Computed values

Q: What does DFT-PBEsol give for the RuRh (112̄0) surface (R3̄m) (film thickness 5.3 Å)?
A: The average nearest-neighbor distance is 2.530 Å, the vertical distance between the film's topmost and bottommost nuclei is 3.781 Å and the shortest nearest-neighbor distance is 2.520 Å.

Q: What does rev-vdW-DF2 give for a 2D slab of InB₂N₃ (R3̄c) (3 ML)?
A: The average nearest-neighbor distance is 1.568 Å, the out-of-plane distance between the outermost atoms is 6.491 Å and the average layer-to-layer distance is 3.200 Å.

Task: estimate the DFT-PBEsol result for the (110) surface of zinc-blende GaBi (F-43m) (8.9 Å film).
Answer: average nearest-neighbor distance 2.730 Å, vertical distance between the film's topmost and bottommost nuclei 7.337 Å and shortest nearest-neighbor distance 2.720 Å

Task: estimate the DFT-PBE result for the (110) surface of Ni2MnFe (P4/mmm) (5.6 Å film).
Answer: average nearest-neighbor distance 2.470 Å, vertical distance between the film's topmost and bottommost nuclei 4.144 Å and shortest nearest-neighbor distance 2.429 Å

Q: What does DFT-PBEsol give for the Ta₂WMoN₄ (010) surface (Cm) (film thickness 6.1 Å)?
A: The average nearest-neighbor distance is 1.953 Å, the vertical distance between the film's topmost and bottommost nuclei is 5.218 Å and the shortest nearest-neighbor distance is 1.900 Å.

Q: What does DFT-PBEsol give for the (001) surface of C54 TiSi2 (Fddd) (6.4 Å film)?
A: The average nearest-neighbor distance is 2.529 Å, the vertical distance between the film's topmost and bottommost nuclei is 4.305 Å and the shortest nearest-neighbor distance is 2.511 Å.

Task: estimate the DFT-PBEsol result for the (001) surface of PtSn4 (Ccce) (9.6 Å film).
Answer: average nearest-neighbor distance 2.674 Å, vertical distance between the film's topmost and bottommost nuclei 8.324 Å and shortest nearest-neighbor distance 2.628 Å

Task: estimate the DFT-PBEsol result for a (110) slab of CoSi₂ (approximately 8 Å thick, with Ti on the outermost Si sites).
Answer: average nearest-neighbor distance 2.297 Å, out-of-plane distance between the outermost atoms 6.115 Å and distance from a substituent to the closest unsubstituted atom of the slab 2.304 Å

Task: estimate the DFT-PBEsol result for the (001) surface of LaMnSi2 (Cmcm) (4.0 Å film).
Answer: average nearest-neighbor distance 2.542 Å, vertical distance between the film's topmost and bottommost nuclei 2.131 Å and shortest nearest-neighbor distance 2.374 Å

Task: estimate the DFT-r2SCAN result for the MgReN₂ (112̄0) surface (P6₃/mmc) (film thickness 7.2 Å).
Answer: average nearest-neighbor distance 2.043 Å, vertical distance between the film's topmost and bottommost nuclei 6.192 Å and shortest nearest-neighbor distance 1.949 Å

Q: What does DFT-PBE give for the TaWMo (010) surface (Fmm2) (film thickness 11.5 Å)?
A: The average nearest-neighbor distance is 2.733 Å, the vertical distance between the film's topmost and bottommost nuclei is 9.272 Å and the shortest nearest-neighbor distance is 2.692 Å.

Task: estimate the PBE+D3(BJ) result for a 2D slab of SbGaSe₂Te (C2/m) (2 ML).
Answer: average nearest-neighbor distance 2.596 Å, out-of-plane distance between the outermost atoms 18.23 Å and average layer-to-layer distance 10.55 Å